Within r²SCAN ΔSCF on r²SCAN+rVV10 geometries, a C atom (bonded to 3 H and Si; one of 2 alike) of intact adsorbed SiMe3(NMe2) on partially F-terminated AlN(0001) (three F to every four top Al atoms) (coverage 1.00 per nm²) (remark: its lab check passed, but had no case like this; the slab has an unscreened polarization field; the slab's own field lowers the top's lines by roughly 0.55 eV against the substrate's; a bond of the surface opens) is found to have a C 1s binding energy (referenced to the vacuum level of the adsorbate-free surface, calibrated to one measured line) of 289.67 eV.
Within HSE06 at r²SCAN's lattice, the vacancy-Si pair (V<sub>Ga</sub>–Si<sub>Ga</sub>) in hexagonal gallium nitride (charge -2, C1 symmetry, local vibrational mode: the highest of 6 found about its light atoms, mainly a stretch of N-Si) (remark: the defect has a further local mode, which wasn't calculated) is found to have a harmonic wavenumber of 953 cm⁻¹.
the gas-phase reaction WH2Cp2 → WH2Cp + Cp was studied in a collision-limit estimate on ωB97M(2)//PBE0-D3(BJ) with Lindemann falloff (remark: not checked against measurements; far from the other functionals; a ground state's spin is unsure; the products need a change of spin), where its log k upper limit (base 10, k in s⁻¹) at 300 °C and 100 Pa N<sub>2</sub> equals -29.5.
Fe on Ga's site next to Ge on Ga's site in beta-Ga2O3 (C2/m) (charge 0, spin 2, on the Ga site with 4 O at a mean 1.84 Å and the Ga site with 6 O at a mean 2.00 Å, about C1 symmetry, nucleus: O with 3 Ga at 1.85 to 2.06 Å and 1 Fe at 2.09 Å, 2.09 Å from the atom with the most spin, mean of 2 alike) was studied in DD-PBE0 on HSE06 geometries, where its ¹⁷O isotropic hyperfine coupling constant equals -9.38 MHz, its anisotropic part b of the ¹⁷O hyperfine interaction (A∥ = a<sub>iso</sub> + 2b) equals -1.78 MHz and its spin density integrated over the atom's Voronoi cell equals 0.040 electrons.